Crystal	Case	Method	Remark	Result
Si(100)(2×1)-H, one H atop each dimer atom	etch step (*Si)2(*SiH)SiH + H2O(g) + NH3(g) → (*Si)2(*SiH)Si(OH) + H2(g) + NH3(g) (H2O replacing H, with NH3 as the proton's relay), surface unit cell of 1.18 nm²	rev-vdW-DF2//r²SCAN+rVV10	r2SCAN+rVV10 missed its lab check on barriers; the saddle may be that of another motion	apparent activation barrier relative to the separated reactants 0.05 eV
porous low-k organosilicate glass (SiCOH) with two methyl groups per three Si atoms (simulated as Si27C18O45H54)	reaction Si-O + CH3OH → Si-OCH3 + H-O of one molecule with one Si-O bond, one typical bond, r = 1.61 Å, θ(Si–O–Si) = 143°, nearest neighbors of attacked Si: 4 O, of leaving O: 2 Si	r²SCAN on r²SCAN+rVV10 geometries	barely checked against measurements; the glass is a bond-switching model; probably about 0.2 eV too low, to judge by coupled cluster on molecules; the highest of 2 saddles	ΔE‡ (relative to the separated gas molecule and glass) 1.55 eV; transition-state energy above the molecule's lowest state beside the bond 1.83 eV
GeSe2 in the amorphous state	reaction Ge-Se + HCl → Ge-Cl + H-Se of one molecule with one Ge-Se bond, for one 2.44 Å Ge–Se bond chosen for its low-energy transition state, attacked Ge coordinated by 2 Se, leaving Se by 2 Ge, Ge–Se–Ge angle 94°	rev-vdW-DF2 on r²SCAN+rVV10 geometries	barely checked against measurements; a learned potential made the glass; probably about 0.2 eV too low, to judge by coupled cluster on molecules; the attacked bond doesn't fully break	ΔE‡ (relative to the separated gas molecule and glass) 0.39 eV; transition-state energy above the molecule's lowest state beside the bond 0.54 eV
Al3O3N in the amorphous state	reaction Al-N + NH3 → Al-NH2 + H-N of one molecule with one Al-N bond, lowest value found among bonds of this type	PBE0-D3(BJ) on r²SCAN+rVV10 geometries	barely checked against measurements; a learned potential made the glass; probably about 0.2 eV too low, to judge by coupled cluster on molecules; the search is unsure in glasses with a metal; the molecule may have easier ways to react	ΔE‡ (relative to the separated gas molecule and glass) 0.95 eV
regular-density glassy SiO2 (structure created by bond switching)	reaction Si-O + HCl → Si-Cl + H-O of one molecule with one Si-O bond, one typical bond, r = 1.62 Å, θ(Si–O–Si) = 127°, nearest neighbors of attacked Si: 4 O, of leaving O: 2 Si	PBE0-D3(BJ) on r²SCAN+rVV10 geometries	barely checked against measurements; the glass is a bond-switching model; probably about 0.2 eV too low, to judge by coupled cluster on molecules; the highest of 2 saddles	ΔE‡ (relative to the separated gas molecule and glass) 1.94 eV; transition-state energy above the molecule's lowest state beside the bond 2.23 eV
GeSe in the amorphous state	reaction Ge-Se + CH3OH → Ge-OCH3 + H-Se of one molecule with one Ge-Se bond, at one 2.41 Å bond picked for a low transition state and for a low product, with the attacked Ge bonded to 1 Se and 3 Ge, and the leaving Se to 2 Ge at an angle of 113° to the bond	PBE0-D3(BJ) on r²SCAN+rVV10 geometries	barely checked against measurements; a learned potential made the glass; probably about 0.2 eV too low, to judge by coupled cluster on molecules; the attacked bond doesn't fully break	ΔE‡ (relative to the separated gas molecule and glass) 1.00 eV; transition-state energy above the molecule's lowest state beside the bond 1.79 eV
hydroxylated anatase TiO2(001), with 4.7 terminal OH per nm²	reaction O-H* + SiH2Cl2 → O-SiH2Cl* + HCl (first ligand exchange), 1.28 nm² cell	ωB97M-V//r²SCAN+rVV10	r2SCAN+rVV10 missed its lab check on barriers; other bonds change too; the saddle covers only part of the step	relative energy of the transition state (zero = separated reactants) 0.05 eV; energetic span of the reaction path, desorption included (largest rise from any state to a later one) 0.57 eV
Hf2Si2O5N2 in the amorphous state	reaction Hf-N + H2 → Hf-H + H-N of one molecule with one Hf-N bond, a single typical 2.41 Å bond between the attacked Hf (bound to 5 O, 3 N) and the leaving N (bound to 2 Si, 2 Hf, angles to the bond 90°, 97°, 129°)	PBE0-D3(BJ) on r²SCAN+rVV10 geometries	barely checked against measurements; a learned potential made the glass; other bonds change too; probably about 0.2 eV too low, to judge by coupled cluster on molecules; the search is unsure in glasses with a metal; the attacked bond doesn't fully break; the product is barely a minimum	ΔE‡ (relative to the separated gas molecule and glass) 2.32 eV; transition-state energy above the molecule's lowest state beside the bond 1.92 eV
amorphous HfSiO4	reaction Si-O + HCl → Si-Cl + H-O of one molecule with one Si-O bond, at one 1.65 Å bond picked as typical, with the attacked Si bonded to 4 O, and the leaving O to 1 Si and 2 Hf at angles of 125° and 137° to the bond	r²SCAN+rVV10	barely checked against measurements; a learned potential made the glass; probably about 0.2 eV too low, to judge by coupled cluster on molecules; the search is unsure in glasses with a metal; the highest of 2 saddles; leaves out any barrier to the bond's final parting	ΔE‡ (relative to the separated gas molecule and glass) 2.68 eV; transition-state energy above the molecule's lowest state beside the bond 1.70 eV
a-BN with sp² hybridization	reaction B-N + HBr → B-Br + H-N of one molecule with one B-N bond, representative scissile bond of 1.48 Å, attacked B center 3-fold coordinated by N, departing N 3-fold by B, angled 105° and 108° from that bond	rev-vdW-DF2 on r²SCAN+rVV10 geometries	barely checked against measurements; the glass is a bond-switching model; probably about 0.2 eV too low, to judge by coupled cluster on molecules; the highest of 3 saddles	ΔE‡ (relative to the separated gas molecule and glass) 2.07 eV; transition-state energy above the molecule's lowest state beside the bond 2.06 eV
amorphous Si4O5N2	reaction Si-N + HCl → Si-Cl + H-N of one molecule with one Si-N bond, at one 1.73 Å bond picked as typical, with the attacked Si bonded to 2 O and 2 N, and the leaving N to 3 Si at angles of 123° and 125° to the bond	rev-vdW-DF2 on r²SCAN+rVV10 geometries	barely checked against measurements; a learned potential made the glass; probably about 0.2 eV too low, to judge by coupled cluster on molecules; the attacked bond doesn't fully break; a higher saddle may lie on the way	ΔE‡ (relative to the separated gas molecule and glass) 1.13 eV; transition-state energy above the molecule's lowest state beside the bond 0.65 eV
amorphous SiO2 with one OH group to six Si (modelled as Si36O75H6)	reaction Si-OH + H2S → Si-SH + H2O of one molecule with one Si-OH bond, at one 1.61 Å bond picked for a low transition state, with the attacked Si bonded to 4 O, and the leaving O to 1 H and 1 Si at an angle of 125° to the bond	r²SCAN on r²SCAN+rVV10 geometries	barely checked against measurements; the glass is a bond-switching model; probably about 0.2 eV too low, to judge by coupled cluster on molecules; the highest of 2 saddles	ΔE‡ (relative to the separated gas molecule and glass) 1.57 eV; transition-state energy above the molecule's lowest state beside the bond 1.68 eV